Relaxed structures from a DFT study of these cases:
- HfI4 adsorbed on a full inhibitor layer of butylphosphonic acid (bound by BuPO3H2 → PC4H10O3* + ½ H2; 5.4 per nm²) on bare Cu(111)
- the reaction HfI4 → HfI3* + I* at a full inhibitor layer of butylphosphonic acid (bound by BuPO3H2 → PC4H10O3* + ½ H2; 5.4 per nm²) on bare Cu(111)
- the reaction [C4H9O3P]H* + HfI4 → [C4H9O3P]HfI3* + HI at a full inhibitor layer of butylphosphonic acid (bound by BuPO3H2 → PC4H10O3* + ½ H2; 5.4 per nm²) on bare Cu(111)
- HfI4 adsorbed on a full inhibitor layer of butylphosphonic acid (bound by BuPO3H2 → PC4H10O3* + ½ H2; 5.4 per nm²), less one molecule per cell, on bare Cu(111)
- the reaction [C4H10O3P]* + HfI4 → I* + [C4H10O3P]HfI3* at a full inhibitor layer of butylphosphonic acid (bound by BuPO3H2 → PC4H10O3* + ½ H2; 5.4 per nm²), less one molecule per cell, on bare Cu(111)
- the reaction HfI4 → HfI3* + I* at a full inhibitor layer of butylphosphonic acid (bound by BuPO3H2 → PC4H10O3* + ½ H2; 5.4 per nm²), less one molecule per cell, on bare Cu(111)

They can include metastable forms and reference structures, such as a clean host or a free molecule. Learned potentials proposed many of the starting structures, and made any amorphous part.

A slab (C28Cu108H70HfI4O21P7), relaxed in r2SCAN+rVV10 with the first 54 atoms held:
239
Lattice="13.0813 0 0 -6.5407 11.3288 0 0 0 32.5" pbc="T T F"
Cu 2.907 0 6
Cu 7.267 0 6
Cu 11.628 0 6
Cu 0.727 1.259 6
Cu 5.087 1.259 6
Cu 9.448 1.259 6
Cu -1.454 2.518 6
Cu 2.907 2.518 6
Cu 7.267 2.518 6
Cu 0.727 3.776 6
Cu 5.087 3.776 6
Cu 9.448 3.776 6
Cu -1.454 5.035 6
Cu 2.907 5.035 6
Cu 7.267 5.035 6
Cu -3.634 6.294 6
Cu 0.727 6.294 6
Cu 5.087 6.294 6
Cu -1.454 7.553 6
Cu 2.907 7.553 6
Cu 7.267 7.553 6
Cu -3.634 8.811 6
Cu 0.727 8.811 6
Cu 5.087 8.811 6
Cu -5.814 10.07 6
Cu -1.453 10.07 6
Cu 2.907 10.07 6
Cu 1.454 0 8.056
Cu 5.814 0 8.056
Cu 10.174 0 8.056
Cu -0.727 1.259 8.056
Cu 3.634 1.259 8.056
Cu 7.994 1.259 8.056
Cu 1.454 2.518 8.056
Cu 5.814 2.518 8.056
Cu 10.174 2.518 8.056
Cu -0.727 3.776 8.056
Cu 3.634 3.776 8.056
Cu 7.994 3.776 8.056
Cu -2.907 5.035 8.056
Cu 1.454 5.035 8.056
Cu 5.814 5.035 8.056
Cu -0.727 6.294 8.056
Cu 3.634 6.294 8.056
Cu 7.994 6.294 8.056
Cu -2.907 7.553 8.056
Cu 1.454 7.553 8.056
Cu 5.814 7.553 8.056
Cu -5.087 8.811 8.056
Cu -0.727 8.811 8.056
Cu 3.634 8.811 8.056
Cu -2.907 10.07 8.056
Cu 1.454 10.07 8.056
Cu 5.814 10.07 8.056
Cu 4.334 0.007 10.12
Cu 2.18 1.233 10.122
Cu 6.517 1.256 10.146
Cu -0.036 2.508 10.102
Cu 4.347 2.498 10.135
Cu 8.693 2.512 10.148
Cu 2.177 3.75 10.095
Cu -0.017 5.02 10.065
Cu 4.357 5.029 10.102
Cu 8.688 4.989 10.11
Cu 6.52 6.244 10.146
Cu -2.188 6.264 10.053
Cu 2.183 6.282 10.084
Cu 0.01 7.548 10.051
Cu 4.389 7.536 10.143
Cu 8.697 7.534 10.061
Cu -2.198 8.796 10.061
Cu 2.19 8.801 10.059
Cu 6.523 8.79 10.091
Cu -4.361 10.052 10.104
Cu 0.005 10.075 10.082
Cu 4.372 10.056 10.128
Cu 2.175 11.326 10.099
Cu 6.512 11.312 10.093
Cu 10.906 1.256 10.163
Cu 10.884 3.748 10.166
Cu 6.539 3.767 10.155
Cu 9.441 6.26 12.008
Cu -1.457 7.564 12.018
Cu -1.474 10.04 12.036
Cu 0.701 1.234 12.069
Cu 9.443 1.27 12.124
Cu 0.719 3.764 12.073
Cu 5.042 3.752 12.112
Cu -1.455 5.046 12.12
Cu 2.887 4.998 12.112
Cu 0.77 6.251 12.073
Cu 2.938 7.499 12.08
Cu 7.252 7.523 12.082
Cu -3.651 8.723 12.09
Cu 0.7 8.794 12.064
Cu 7.241 10.041 12.065
Cu 2.931 10.077 12.076
Cu 0.702 11.322 12.125
Cu 11.628 0.012 12.209
Cu 5.003 1.223 12.216
Cu 2.841 2.505 12.176
Cu 7.206 2.546 12.216
Cu 9.454 3.779 12.21
Cu 5.134 8.763 12.242
Cu -3.7 11.254 12.215
Cu -1.412 2.54 12.316
Cu 7.25 5.061 12.279
Cu 5.055 6.233 12.257
O 7.296 0.006 14.069
O -3.537 8.233 14.064
O 4.763 11.198 14.137
O 9.543 3.979 14.204
O 4.528 5.312 14.157
I -0.632 6.499 14.24
I 2.231 8.768 14.154
O -4.057 10.691 14.247
O 4.664 0.945 14.305
O 7.022 2.533 14.293
O 2.758 2.556 14.336
O -0.95 3.038 14.301
O 7.41 5.368 14.27
O 5.961 8.971 14.296
H 9.448 2.455 14.597
H -1.633 10.778 14.739
P 7.663 1.244 14.841
O 9.223 1.483 14.776
H 1.979 2.944 14.906
H -3.632 6.94 14.893
P -3.341 9.499 14.89
H -5.361 10.947 14.877
H 5.818 2.97 14.988
P 8.643 4.913 15.031
H 5.078 7.817 14.959
O -1.802 9.821 14.987
P 5.607 10.294 15.009
P 3.946 1.945 15.174
O 9.436 6.167 15.532
O -6.181 11.065 15.462
O 4.955 3.053 15.564
P 4.245 5.819 15.551
O 4.43 7.368 15.582
P -0.571 3.257 15.728
O 1.005 3.427 15.858
O 2.774 5.528 15.985
H 11.417 1.238 16.169
H 6.333 0.225 16.448
H 2.308 0.807 16.428
H -4.835 8.544 16.418
H 3.907 9.397 16.42
C 7.155 0.941 16.542
H 8.854 3.092 16.518
O -0.923 4.603 16.474
C -3.948 9.171 16.549
H 7.274 3.814 16.643
C 8.336 4.05 16.595
C 4.816 9.972 16.6
C 3.16 1.436 16.698
H 6.274 5.543 16.732
C 11.795 2.031 16.808
Hf 0.953 5.381 16.769
H 6.728 1.861 16.941
C 5.229 5.465 17.041
H -4.299 10.112 16.977
H 4.498 10.931 17.008
H 2.715 2.369 17.063
H -2.568 7.577 17.052
H 10.919 2.556 17.207
H 6.116 8.335 17.163
H 2.025 10.759 17.182
C 8.171 0.387 17.537
C -2.944 8.506 17.489
H -2.127 11.192 17.505
H 9.025 1.066 17.629
H 5.025 6.397 17.579
I 0.749 8.028 17.573
H -2.072 9.151 17.612
C 5.708 9.247 17.61
H 0.079 0.615 17.67
C 3.99 0.822 17.817
H 5.62 3.472 17.803
H 9.831 5.042 17.798
H 3.951 3.962 17.931
C 8.787 4.727 17.887
H 6.568 9.875 17.861
C -0.406 1.546 17.964
C 4.978 4.324 18.022
H 4.833 1.472 18.057
H 8.202 5.637 18.057
H 0.4 2.256 18.159
H 4.132 8.209 18.645
H 8.666 7.544 18.722
H 0.101 10.85 18.761
H -4.254 11.316 18.835
C 7.489 0.203 18.891
H 9.229 2.88 18.892
C -3.556 8.209 18.851
C 4.959 8.888 18.887
C 3.14 0.634 19.069
H 11.041 0.683 19.06
H 7.584 3.426 19.099
C 8.621 3.775 19.067
H 7.057 1.163 19.197
C 11.886 1.353 19.251
H 2.706 1.6 19.348
H -3.958 9.132 19.283
H 4.494 9.789 19.298
I 1.337 4.613 19.389
H -2.153 6.651 19.398
H 11.453 2.317 19.547
C 5.214 4.775 19.46
H 6.216 5.207 19.542
H 6.385 7.388 19.534
H 4.512 5.581 19.701
H 2.28 10.04 19.719
C -2.551 7.583 19.807
C 5.872 8.265 19.934
H -1.697 8.243 19.971
H -2.151 10.435 19.969
C 1.853 11.007 19.993
H -6.42 11.187 20.101
C 3.926 0.058 20.237
H 9.215 0.369 20.197
H 5.78 2.843 20.269
H 6.642 8.971 20.254
C -0.344 0.805 20.386
H 4.061 3.213 20.42
C 8.999 4.385 20.407
H 10.055 4.66 20.43
H 4.724 0.736 20.544
C 5.063 3.645 20.466
H 0.456 1.503 20.642
H 8.42 5.292 20.606
H -3 7.363 20.777
H 5.316 7.951 20.819
H 1.296 10.87 20.922
H -3.258 11.212 21.101
H 8.815 3.686 21.226
H 12.144 0.628 21.285
H 5.23 3.993 21.487

A slab (C28Cu108H70HfI4O21P7), relaxed in r2SCAN+rVV10 with the first 54 atoms held:
239
Lattice="13.0813 0 0 -6.5407 11.3288 0 0 0 32.5" pbc="T T F"
Cu 2.907 0 6
Cu 7.267 0 6
Cu 11.628 0 6
Cu 0.727 1.259 6
Cu 5.087 1.259 6
Cu 9.448 1.259 6
Cu -1.454 2.518 6
Cu 2.907 2.518 6
Cu 7.267 2.518 6
Cu 0.727 3.776 6
Cu 5.087 3.776 6
Cu 9.448 3.776 6
Cu -1.454 5.035 6
Cu 2.907 5.035 6
Cu 7.267 5.035 6
Cu -3.634 6.294 6
Cu 0.727 6.294 6
Cu 5.087 6.294 6
Cu -1.454 7.553 6
Cu 2.907 7.553 6
Cu 7.267 7.553 6
Cu -3.634 8.811 6
Cu 0.727 8.811 6
Cu 5.087 8.811 6
Cu -5.814 10.07 6
Cu -1.453 10.07 6
Cu 2.907 10.07 6
Cu 1.454 0 8.056
Cu 5.814 0 8.056
Cu 10.174 0 8.056
Cu -0.727 1.259 8.056
Cu 3.634 1.259 8.056
Cu 7.994 1.259 8.056
Cu 1.454 2.518 8.056
Cu 5.814 2.518 8.056
Cu 10.174 2.518 8.056
Cu -0.727 3.776 8.056
Cu 3.634 3.776 8.056
Cu 7.994 3.776 8.056
Cu -2.907 5.035 8.056
Cu 1.454 5.035 8.056
Cu 5.814 5.035 8.056
Cu -0.727 6.294 8.056
Cu 3.634 6.294 8.056
Cu 7.994 6.294 8.056
Cu -2.907 7.553 8.056
Cu 1.454 7.553 8.056
Cu 5.814 7.553 8.056
Cu -5.087 8.811 8.056
Cu -0.727 8.811 8.056
Cu 3.634 8.811 8.056
Cu -2.907 10.07 8.056
Cu 1.454 10.07 8.056
Cu 5.814 10.07 8.056
Cu 4.363 0 10.136
Cu 2.172 1.242 10.113
Cu 6.543 1.263 10.106
Cu 10.886 1.252 10.086
Cu -0.018 2.52 10.109
Cu 4.364 2.497 10.111
Cu 8.722 2.497 10.128
Cu 2.144 3.749 10.09
Cu 4.361 5.01 10.103
Cu -2.193 6.251 10.12
Cu 2.155 6.275 10.063
Cu 6.528 6.266 10.09
Cu -4.334 7.54 10.099
Cu -0.009 7.535 10.077
Cu 4.346 7.531 10.08
Cu -2.192 8.811 10.097
Cu 2.162 8.791 10.055
Cu 6.531 8.809 10.082
Cu -0.005 10.048 10.091
Cu 4.354 10.035 10.096
Cu -4.362 10.071 10.13
Cu 2.19 11.311 10.082
Cu 6.543 11.313 10.074
Cu 6.536 3.775 10.169
Cu 10.864 3.777 10.175
Cu -0.036 4.999 10.15
Cu 8.695 5.017 10.181
Cu 2.861 5.032 12.041
Cu 7.299 7.541 12.007
Cu 5.041 11.243 12.036
Cu 9.436 1.163 12.141
Cu 0.722 1.261 12.08
Cu 2.901 2.524 12.097
Cu 11.6 2.51 12.109
Cu 0.685 6.278 12.109
Cu 5.023 6.266 12.113
Cu -1.44 7.525 12.063
Cu 2.85 7.473 12.069
Cu -3.605 8.827 12.144
Cu 0.686 8.776 12.129
Cu 5.087 8.753 12.136
Cu -1.419 10.044 12.137
Cu 2.901 9.996 12.089
Cu 7.272 10.026 12.125
Cu 0.739 11.29 12.058
Cu 2.923 0.062 12.166
Cu 5.161 1.243 12.184
Cu 7.275 2.516 12.158
Cu 9.418 3.736 12.239
Cu 0.728 3.78 12.235
Cu 5.044 3.771 12.173
Cu -3.625 6.289 12.176
Cu -1.474 5.01 12.312
Cu 7.222 5.072 12.255
O 12.331 0.862 13.635
O 5.235 7.33 13.868
O 9.351 0.769 14.105
O 8.728 3.225 14.087
O 4.278 3.354 14.072
O 7.015 10.073 14.13
O 3.01 0.225 14.224
O 0.874 3.85 14.189
O -3.544 9.011 14.217
O 5.768 1.338 14.323
O 6.951 5.522 14.279
O -3.428 6.62 14.272
I 2.247 8.698 14.254
H -3.528 7.644 14.426
O -1.709 4.864 14.509
O -1.424 10.236 14.501
H -1.047 11.182 14.545
H 7.182 8.728 14.813
P -2.974 10.267 14.841
P 6.376 11.317 14.755
P 9.337 2.068 14.891
H 3.281 4.148 14.936
H 6.655 4.266 14.944
P 6.225 6.736 14.876
H 1.782 0.772 14.985
P 5.206 2.571 15.03
H 11.098 3.362 14.954
O 10.809 2.471 15.312
P -2.5 5.881 15.296
O 7.266 7.831 15.279
O 0.914 0.849 15.502
O 6.34 3.494 15.541
P 1.203 4.521 15.491
O 2.754 4.635 15.646
O 0.724 5.982 15.676
H 5.007 9.708 15.721
H 4.293 11.289 15.908
O -1.67 6.961 16.034
C 5.228 10.744 16.002
H 8.752 4.622 16.057
H 7.564 1.286 16.205
H 4.66 5.559 16.225
H 3.486 1.582 16.345
H -0.232 2.883 16.41
C 5.415 6.321 16.42
C 8.484 1.816 16.463
C 4.316 2.255 16.552
C 9.515 5.222 16.554
C -3.245 10.355 16.624
H 4.851 7.222 16.691
H 8.172 2.8 16.809
H 3.869 3.22 16.799
H -3.933 11.192 16.763
C 0.431 3.622 16.861
H 9.012 6.116 16.937
H -4.766 8.856 16.949
H -2.292 10.652 17.068
Hf 0.017 7.153 17.158
I 0.431 9.792 17.182
H 9.368 0.041 17.319
H -0.229 4.359 17.332
H 6.853 4.977 17.301
H -3.146 8.304 17.322
H 10.492 3.486 17.391
C -3.815 9.163 17.388
H 6.862 10.555 17.413
C 5.8 10.816 17.421
H 5.617 0.83 17.517
C 9.197 1.081 17.602
H 1.599 1.993 17.648
C 6.337 5.897 17.574
C 5.153 1.794 17.737
C 10.213 4.492 17.698
H 7.101 6.662 17.739
H 12.295 0.526 17.764
H 10.182 1.516 17.8
H 5.971 2.502 17.895
C 1.252 2.976 17.974
H -1.94 5.006 17.956
H 2.132 3.58 18.207
H 5.352 8.864 18.192
H 4 9.962 18.266
C 5.082 9.905 18.409
H 7.337 0.77 18.606
H 4.708 5.004 18.63
I 2.277 6.562 18.636
H 8.396 4.009 18.701
H 3.44 1.064 18.809
C 8.335 1.112 18.866
C 9.355 4.467 18.947
C 5.542 5.676 18.857
C -4.016 9.538 18.854
H -4.581 10.477 18.912
C 4.323 1.678 19.01
H -0.547 2.338 18.965
H 5.081 6.625 19.146
H 8.206 2.146 19.191
C 0.39 2.845 19.227
H 9.124 5.499 19.226
H 7.338 8.285 19.242
H 3.945 2.671 19.276
H -3.041 9.74 19.31
H 0.104 3.852 19.553
I -1.301 7.14 19.61
H -4.192 7.514 19.578
C -4.74 8.454 19.637
H 2.402 10.552 19.747
C 5.434 10.251 19.848
H 10.321 2.75 19.857
H 6.675 4.111 19.862
H 5.464 0.087 19.953
C 8.834 0.273 20.029
H 6.503 10.157 20.03
H 1.347 1.095 20.087
C 10.003 3.759 20.124
C 6.303 5.121 20.051
H 5.161 11.283 20.071
C 5.086 1.086 20.187
H 7.155 5.747 20.324
H 9.794 0.625 20.403
C 1.066 2.112 20.374
H 5.94 1.709 20.461
H -2.196 4.304 20.465
H 4.912 9.605 20.558
H 1.973 2.631 20.691
H -4.835 8.714 20.694
H 8.125 0.317 20.858
H 5.64 5.067 20.918
H 9.312 3.678 20.966
H 4.441 1.001 21.064
H 0.403 2.04 21.239

A slab (C28Cu108H70O21P7), relaxed in r2SCAN+rVV10 with the first 54 atoms held:
234
Lattice="13.0813 0 0 -6.5407 11.3288 0 0 0 27.5" pbc="T T F"
Cu 2.907 0 6
Cu 7.267 0 6
Cu 11.628 0 6
Cu 0.727 1.259 6
Cu 5.087 1.259 6
Cu 9.448 1.259 6
Cu -1.454 2.518 6
Cu 2.907 2.518 6
Cu 7.267 2.518 6
Cu 0.727 3.776 6
Cu 5.087 3.776 6
Cu 9.448 3.776 6
Cu -1.454 5.035 6
Cu 2.907 5.035 6
Cu 7.267 5.035 6
Cu -3.634 6.294 6
Cu 0.727 6.294 6
Cu 5.087 6.294 6
Cu -1.454 7.553 6
Cu 2.907 7.553 6
Cu 7.267 7.553 6
Cu -3.634 8.811 6
Cu 0.727 8.811 6
Cu 5.087 8.811 6
Cu -5.814 10.07 6
Cu -1.453 10.07 6
Cu 2.907 10.07 6
Cu 1.454 0 8.055
Cu 5.814 0 8.055
Cu 10.174 0 8.055
Cu -0.727 1.259 8.055
Cu 3.634 1.259 8.055
Cu 7.994 1.259 8.055
Cu 1.454 2.518 8.055
Cu 5.814 2.518 8.055
Cu 10.174 2.518 8.055
Cu -0.727 3.776 8.055
Cu 3.634 3.776 8.055
Cu 7.994 3.776 8.055
Cu -2.907 5.035 8.055
Cu 1.454 5.035 8.055
Cu 5.814 5.035 8.055
Cu -0.727 6.294 8.055
Cu 3.634 6.294 8.055
Cu 7.994 6.294 8.055
Cu -2.907 7.553 8.055
Cu 1.454 7.553 8.055
Cu 5.814 7.553 8.055
Cu -5.087 8.811 8.055
Cu -0.727 8.811 8.055
Cu 3.634 8.811 8.055
Cu -2.907 10.07 8.055
Cu 1.454 10.07 8.055
Cu 5.814 10.07 8.055
Cu 8.701 -0.001 10.11
Cu 6.565 1.248 10.122
Cu 2.17 1.253 10.067
Cu 10.913 1.262 10.105
Cu 4.367 2.472 10.104
Cu 8.723 2.479 10.094
Cu 2.188 3.743 10.121
Cu -2.163 3.755 10.084
Cu 6.554 3.767 10.096
Cu 0.015 5.006 10.092
Cu 4.339 5.03 10.125
Cu 8.705 5.026 10.074
Cu -2.207 6.276 10.087
Cu 2.175 6.272 10.113
Cu 6.504 6.292 10.144
Cu 4.33 7.526 10.134
Cu 8.689 7.52 10.111
Cu -0.006 7.562 10.097
Cu -2.183 8.813 10.097
Cu 2.164 8.802 10.112
Cu 6.502 8.79 10.117
Cu -4.393 10.026 10.066
Cu 0.001 10.085 10.1
Cu 4.312 10.06 10.121
Cu -2.169 11.317 10.074
Cu 6.526 11.293 10.123
Cu -0.001 2.511 10.153
Cu 9.502 3.768 12.017
Cu -3.682 11.266 11.999
Cu 0.739 1.221 12.127
Cu 5.161 1.23 12.12
Cu 9.494 1.266 12.109
Cu 2.952 2.404 12.134
Cu 7.305 2.542 12.133
Cu 5.102 3.728 12.062
Cu -1.451 5.056 12.099
Cu 7.234 5.052 12.109
Cu 0.653 6.293 12.087
Cu -1.493 7.519 12.127
Cu 2.822 7.518 12.148
Cu -3.628 8.758 12.099
Cu 0.629 8.773 12.125
Cu 5.008 8.804 12.112
Cu -1.532 10.01 12.113
Cu 2.823 10.086 12.139
Cu 5.099 11.303 12.109
Cu -1.402 2.588 12.224
Cu 0.75 3.773 12.197
Cu 2.902 4.986 12.159
Cu 5.064 6.239 12.241
Cu 9.458 6.26 12.168
Cu 7.253 7.569 12.164
Cu 7.259 10.051 12.17
O 1.303 10.134 13.494
O -0.969 11.278 13.631
O 10.553 0.339 13.824
O 1.915 4.416 13.949
O 8.12 5.333 13.886
O 8.19 2.79 14.033
O 7.395 8.786 13.992
O 2.735 7.613 14.116
O 3.175 2.249 14.241
O 11.458 2.645 14.337
Cu 2.994 0.409 14.367
O 4.908 6.263 14.383
H 5.933 8.718 14.393
O 4.914 8.789 14.399
P 0.274 10.801 14.406
H 7.74 1.479 14.706
P 11.384 1.186 14.802
P 8.334 4.126 14.798
P 4.08 7.488 14.795
O -3.577 9.96 14.815
O -0.209 0.701 14.869
P 2.655 3.524 14.945
H 10.46 3.627 14.985
H 4.298 5.03 15.033
H -0.451 8.712 15.148
O 7.438 0.658 15.208
P -4.859 9.231 15.245
O 9.755 4.197 15.449
H -3.865 7.095 15.411
H -6.447 11.198 15.402
O 3.87 4.275 15.576
H 6.207 3.817 15.703
C -0.228 9.649 15.669
H 0.729 2.607 15.889
H 0.951 5.781 16.046
C 7.153 4.162 16.134
C -4.372 7.752 16.126
H -1.17 10.002 16.098
O -5.771 10.091 16.123
H 9.591 1.152 16.33
C 1.643 3.017 16.325
H 1.84 9.71 16.301
C 10.673 1.033 16.439
H -0.452 4.794 16.376
H 6.996 5.208 16.412
H 7.773 7.253 16.396
C 3.764 7.528 16.565
H 2.809 7.004 16.68
C 0.863 9.473 16.736
H 4.304 11.323 16.748
H 2.169 2.174 16.789
C 0.443 5.223 16.842
H 3.562 8.578 16.797
H 7.8 2.309 17.044
H -2.521 8.356 17.015
H 0.913 8.424 17.03
H 11.089 3.033 17.125
C 7.533 3.324 17.352
C 1.335 4.099 17.355
H 4.94 5.908 17.368
C -3.501 8.01 17.357
C 11.242 2.007 17.47
H 5.731 7.487 17.48
H 6.618 9.954 17.497
H -0.761 1.853 17.572
H -3.004 5.922 17.613
H -0.605 6.957 17.637
C 4.77 6.97 17.567
H 7.125 0.055 17.672
H 2.271 4.516 17.743
H 8.423 3.757 17.821
H 5.539 2.748 17.901
C 0.043 6.15 17.98
H -3.927 8.81 17.972
C 0.638 10.333 17.972
H 0.834 3.617 18.203
C -3.337 6.765 18.232
H 7.64 6.195 18.335
O 6.062 9.947 18.343
C 6.393 3.261 18.36
H -0.336 10.084 18.411
H 0.923 6.6 18.45
H 6.058 4.281 18.569
H 2.718 10.369 18.583
H 9.5 1.827 18.721
C 10.589 1.841 18.837
H -0.496 5.6 18.754
C 8.479 6.412 18.999
H 3.226 6.692 19.029
H -2.539 6.956 18.955
C 4.214 7.166 18.978
C 1.737 10.135 19.007
H 4.047 8.237 19.127
H 10.865 0.867 19.245
O 0.542 0.621 19.443
H 10.683 3.924 19.425
H 1.765 9.098 19.351
H 7.093 1.545 19.488
H 8.624 5.533 19.633
H 8.193 7.253 19.634
C 6.787 2.579 19.661
P 6.81 10.369 19.655
H 1.418 0.83 19.787
C 10.99 2.945 19.804
H -1.008 2.964 19.942
H 1.594 10.773 19.882
H 5.245 5.554 20.013
O -5.023 9.669 20.008
H 7.626 3.098 20.133
C 5.092 6.632 20.098
H 6.074 7.106 20.091
H 5.96 2.564 20.373
H 4.557 10.528 20.442
H 10.53 2.808 20.786
C 5.513 10.251 20.893
H 4.634 6.819 21.072
H 5.446 9.191 21.155
H 12.369 0.818 21.864
C 5.78 11.089 22.142
H 6.758 10.828 22.56
H 3.725 11.129 22.761
C 4.701 10.893 23.201
H 4.662 9.835 23.482
H 11.482 1.485 24.172
C 11.472 0.424 24.435
H 12.432 0.191 24.901
H 10.693 0.272 25.182
